Computed values

Calculations on FeCoPt2 in Fm-3m, cubic with PBEsol (remark: not the ground state) yield a formation energy of 0.0 eV/atom.